DFT results

crystal & symmetry & case & theory & result \\
\hline
La2AlInO2 & P4mm & - & DFT-r2SCAN & ρ 5.390 g/cm^3; mean nearest-neighbour (NN) spacing 2.592 Å; mean separation ⟨d⟩ between indium and its 4 closest neighbors 3.059 Å; mean separation ⟨d⟩ between aluminum and its 4 closest neighbors 3.059 Å \\
RhBr3 & C2/m & sheet, 2 layers & HISS & IP 7.70 eV \\